Q: What does HSE06 on r2SCAN geometries give for a Ga atom (bonded to 5 O; 3.35 Å from the defect) at an O vacancy holding one H (charge -1; as H on metal; the missing O was bonded to 2 In and 2 Ga; nearest metals Ga at 1.6 Å, Ga at 1.7 Å, In at 2.5 Å, In at 2.9 Å and In at 3.5 Å) in amorphous In-Ga-Zn oxide (In:Ga:Zn = 3:2:1) (remark: such values missed their lab check; a learned potential made the glass; metals trap two of the electrons, and in HSE06 such forms are almost never as stable as charge +1; includes a lasting rearrangement of the glass)?
A: The quadrupole coupling C_Q of ⁷¹Ga is -22.4 MHz.

Q: What does HSE06 on r2SCAN geometries give for a Ga atom (bonded to 4 O; 3.07 Å from the defect) at an O vacancy (charge 0; the missing O was bonded to 2 Ga and 1 Zn; nearest metals Ga at 1.4 Å, Ga at 1.5 Å, Zn at 2.1 Å, Zn at 3.1 Å and Ga at 3.1 Å) in gallium zinc oxide (amorphous, 2 Ga per 1 Zn) (remark: such values missed their lab check; a learned potential made the glass)?
A: The quadrupole coupling C_Q of ⁷¹Ga is -11.7 MHz.

Q: What does LAK on r2SCAN geometries give for a Ga atom (bonded to 4 O; 3.28 Å from the defect) at interstitial H (charge -1; as H on metal; nearest metals Ga at 1.6 Å, Ga at 1.6 Å, Ga at 2.9 Å, Ga at 3.0 Å and Ga at 3.3 Å) in gallium zinc oxide (amorphous, 5 Ga per 1 Zn) (remark: such values missed their lab check; a learned potential made the glass; usually not the lowest form at this charge)?
A: The quadrupole coupling C_Q of ⁷¹Ga is 9.2 MHz.

Q: What does HSE06 on r2SCAN geometries give for a Ga atom (bonded to 4 O; 3.17 Å from the defect) at an O vacancy (charge +2; the missing O was bonded to 1 In and 2 Ga; nearest metals Ga at 2.3 Å, Ga at 2.4 Å, In at 2.6 Å, Zn at 2.8 Å and Ga at 3.1 Å) in amorphous InGaZnO_x (In/Ga/Zn molar ratio 2/3/1) (remark: such values missed their lab check; a learned potential made the glass; includes a lasting rearrangement of the glass)?
A: The quadrupole coupling C_Q of ⁷¹Ga is 19.7 MHz.

Q: What does LAK on r2SCAN geometries give for a Ga atom (bonded to 4 O at 1.81 to 1.89 Å) (the higher in coupling of 2 such) in indium gallium oxide (amorphous, 1 In per 5 Ga) (pristine structure from quench run 3) (remark: such values missed their lab check; a learned potential made the glass)?
A: The quadrupole coupling C_Q of ⁷¹Ga is -17.4 MHz.

Q: What does HSE06 on r2SCAN geometries give for a Ga atom (bonded to 4 O; 3.71 Å from the defect) at interstitial H (charge +1; as a hydroxyl; nearest metals Ga at 2.4 Å, Zn at 2.6 Å, In at 3.0 Å, Ga at 3.1 Å and Zn at 3.3 Å) in amorphous InGaZnO_x (In/Ga/Zn molar ratio 1/3/2) (remark: such values missed their lab check; a learned potential made the glass)?
A: The quadrupole coupling C_Q of ⁷¹Ga is -16.0 MHz.

Task: estimate the HSE06 on r2SCAN geometries result for a Ga atom (with a share of the trapped electrons; neighbours O at 1.84, 1.85 and 1.86 Å; nearest metal Ga at 2.43 Å; 1.61 Å from the defect) at an O vacancy (charge 0; the missing O was bonded to 2 Ga and 1 Zn; nearest metals Ga at 1.5 Å, Ga at 1.6 Å, Zn at 2.4 Å, Ga at 3.3 Å and Zn at 3.5 Å) in amorphous InGaZnO_x (In/Ga/Zn molar ratio 1/3/6) (remark: such values missed their lab check; a learned potential made the glass).
Answer: quadrupole coupling C_Q of ⁷¹Ga -16.2 MHz and field-gradient asymmetry η 0.38

Task: estimate the HSE06 on r2SCAN geometries result for a Ga atom (with a share of the trapped electrons; neighbours O at 1.85, 1.91 and 1.92 Å; nearest metal Ga at 2.37 Å; 1.66 Å from the defect) at an O vacancy holding one H (charge -1; as H on metal; the missing O was bonded to 3 Ga; nearest metals Ga at 1.7 Å, Ga at 1.7 Å, Ga at 1.7 Å, Ga at 3.5 Å and Ga at 3.7 Å) in amorphous InGaZnO_x (In/Ga/Zn molar ratio 1/4/1) (remark: such values missed their lab check; a learned potential made the glass; metals trap two of the electrons, and in HSE06 such forms are almost never as stable as charge +1; the sign means little, as η is near 1).
Answer: quadrupole coupling C_Q of ⁷¹Ga -19.6 MHz and field-gradient asymmetry η 0.87

Q: What does LAK on r2SCAN geometries give for a Ga atom (bonded to 5 O; 3.07 Å from the defect) at an O vacancy (charge +2; the missing O was bonded to 2 In and 1 Zn; nearest metals In at 1.7 Å, In at 2.4 Å, Zn at 2.8 Å, Ga at 3.1 Å and Zn at 3.5 Å) in amorphous InGaZnO_x (In/Ga/Zn molar ratio 2/1/2) (remark: such values missed their lab check; a learned potential made the glass; the sign means little, as η is near 1)?
A: The quadrupole coupling C_Q of ⁷¹Ga is 15.0 MHz.

Task: estimate the r2SCAN with semicore states result for a Ga atom (bonded to 5 O at 1.84 to 2.21 Å) in amorphous InGaZnO_x (In/Ga/Zn molar ratio 10/1/1) (pristine structure from quench run 7) (remark: such values missed their lab check; a learned potential made the glass).
Answer: quadrupole coupling C_Q of ⁷¹Ga 20.2 MHz

Q: What does LAK on r2SCAN geometries give for a Ga atom (neighbours O at 1.84, 1.84 and 1.85 Å; H at 1.67 Å; nearest metal Zn at 3.04 Å; 1.67 Å from the defect) at an O vacancy holding one H (charge +1; as H on metal; the missing O was bonded to 1 Ga and 2 Zn; nearest metals Ga at 1.7 Å, Zn at 1.9 Å, Zn at 2.1 Å, Ga at 3.2 Å and Zn at 3.2 Å) in amorphous Ga-Zn oxide (Ga:Zn = 1:5) (remark: such values missed their lab check; a learned potential made the glass)?
A: The quadrupole coupling C_Q of ⁷¹Ga is 7.1 MHz and the field-gradient asymmetry η is 0.46.

Q: What does LAK on r2SCAN geometries give for a Ga atom (bonded to 4 O; 3.70 Å from the defect) at interstitial H (charge -1; as H on metal; nearest metals Zn at 1.6 Å, In at 2.3 Å, In at 2.6 Å, Zn at 3.7 Å and Ga at 3.7 Å) in amorphous InGaZnO_x (In/Ga/Zn molar ratio 3/1/1) (remark: such values missed their lab check; a learned potential made the glass; usually not the lowest form at this charge; includes a lasting rearrangement of the glass)?
A: The quadrupole coupling C_Q of ⁷¹Ga is -8.8 MHz.

Task: estimate the r²SCAN result for a Ga atom (bonded to 4 O; 2.70 Å from the defect) at an O vacancy holding two H (charge 0; as two H on metals; the missing O was bonded to 2 In and 1 Ga; nearest metals Ga at 1.7 Å, In at 2.2 Å, In at 2.2 Å, In at 3.6 Å and Ga at 3.7 Å) in indium gallium oxide (amorphous, 1 In per 1 Ga) (remark: such values missed their lab check; a learned potential made the glass).
Answer: quadrupole coupling C_Q of ⁷¹Ga -18.4 MHz and field-gradient asymmetry η 0.85

Q: What does HSE06 on r2SCAN geometries give for a Ga atom (bonded to 4 O; 2.70 Å from the defect) at interstitial H (charge -1; as H on metal; nearest metals Zn at 1.7 Å, Ga at 1.7 Å, Ga at 2.7 Å, Zn at 2.8 Å and Zn at 3.1 Å) in gallium zinc oxide (amorphous, 1 Ga per 2 Zn) (remark: such values missed their lab check; a learned potential made the glass; usually not the lowest form at this charge)?
A: The quadrupole coupling C_Q of ⁷¹Ga is 15.9 MHz.

Q: What does LAK on r2SCAN geometries give for a Ga atom (bonded to 4 O; 3.09 Å from the defect) at an O vacancy with one H 4.0 Å away (charge -1; as H on metal; the missing O was bonded to 2 Ga and 2 Zn; the metals nearest to the vacant site are Ga at 1.3 Å, Zn at 1.8 Å, Zn at 2.1 Å, Zn at 3.2 Å and Zn at 3.4 Å) in gallium zinc oxide (amorphous, 1 Ga per 1 Zn) (remark: such values missed their lab check; a learned potential made the glass; metals trap two of the electrons)?
A: The quadrupole coupling C_Q of ⁷¹Ga is -13.8 MHz.

Task: estimate the LAK on r2SCAN geometries result for a Ga atom (bonded to 4 O at 1.84 to 1.87 Å) in amorphous InGaZnO_x (In/Ga/Zn molar ratio 4/1/1) (pristine structure from quench run 7) (remark: such values missed their lab check; a learned potential made the glass).
Answer: quadrupole coupling C_Q of ⁷¹Ga -17.8 MHz

Q: What does r²SCAN give for a Ga atom (neighbours O at 1.78, 1.80, 1.87 and 1.90 Å; nearest metal Ga at 2.99 Å; 2.41 Å from the defect) at interstitial H (charge +1; as a hydroxyl; nearest metals Ga at 2.4 Å, Ga at 2.4 Å, Ga at 2.8 Å, Ga at 3.0 Å and Ga at 3.3 Å) in non-crystalline Ga$_{2}$O$_{3}$ (remark: such values missed their lab check; a learned potential made the glass)?
A: The quadrupole coupling C_Q of ⁷¹Ga is 24.6 MHz and the field-gradient asymmetry η is 0.62.

Task: estimate the r²SCAN result for a Ga atom (bonded to 4 O; 3.74 Å from the defect) at an O vacancy with one H 2.0 Å away (charge -1; as H on metal; the missing O was bonded to 3 In; the metals nearest to the vacant site are In at 1.7 Å, In at 1.7 Å, In at 2.2 Å, Ga at 3.6 Å and Ga at 3.6 Å) in amorphous InGaZnO_x (In/Ga/Zn molar ratio 3/1/2) (remark: such values missed their lab check; a learned potential made the glass; metals trap two of the electrons, and in HSE06 such forms are almost never as stable as charge +1; the sign means little, as η is near 1).
Answer: quadrupole coupling C_Q of ⁷¹Ga 11.3 MHz and field-gradient asymmetry η 0.90

Task: estimate the HSE06 on r2SCAN geometries result for a Ga atom (bonded to 4 O; 3.10 Å from the defect) at an O vacancy holding one H (charge -1; as H on metal; the missing O was bonded to 2 In, 1 Ga and 1 Zn; nearest metals In at 1.7 Å, Ga at 2.0 Å, In at 2.4 Å, Zn at 2.7 Å and Zn at 3.4 Å) in reduced-density amorphous InGaZnO$_{4}$ (ρ = 4.75 g cm⁻³) (remark: such values missed their lab check; a learned potential made the glass; it may ionize in a larger cell; metals trap two of the electrons, and in HSE06 such forms are almost never as stable as charge +1).
Answer: quadrupole coupling C_Q of ⁷¹Ga 19.8 MHz

Task: estimate the HSE06 on r2SCAN geometries result for a Ga atom (with a share of the trapped electrons; neighbours O at 1.84, 1.89 and 1.94 Å; nearest metal In at 2.55 Å; 1.39 Å from the defect) at an O vacancy (charge 0; the missing O was bonded to 2 In and 1 Ga; nearest metals Ga at 1.4 Å, In at 2.1 Å, In at 2.5 Å, Ga at 2.9 Å and Ga at 3.3 Å) in indium gallium oxide (amorphous, 1 In per 2 Ga) (remark: such values missed their lab check; a learned potential made the glass).
Answer: quadrupole coupling C_Q of ⁷¹Ga -20.4 MHz and field-gradient asymmetry η 0.24

Task: estimate the r²SCAN result for a Ga atom (bonded to 4 O; 3.52 Å from the defect) at an O vacancy holding one H (charge +1; as H on metal; the missing O was bonded to 3 In; nearest metals In at 2.1 Å, In at 2.3 Å, In at 2.5 Å, Zn at 3.4 Å and In at 3.5 Å) in amorphous InGaZnO_x (In/Ga/Zn molar ratio 5/1/6) (remark: such values missed their lab check; a learned potential made the glass).
Answer: quadrupole coupling C_Q of ⁷¹Ga 27.1 MHz and field-gradient asymmetry η 0.36

Task: estimate the HSE06 on r2SCAN geometries result for a Ga atom (bonded to 4 O; 2.92 Å from the defect) at interstitial H (charge +1; as a hydroxyl; nearest metals Ga at 2.5 Å, In at 2.6 Å, In at 2.7 Å, Ga at 2.9 Å and Zn at 3.0 Å) in amorphous InGaZnO_x (In/Ga/Zn molar ratio 1/1/2) (remark: such values missed their lab check; a learned potential made the glass; the sign means little, as η is near 1).
Answer: quadrupole coupling C_Q of ⁷¹Ga -11.6 MHz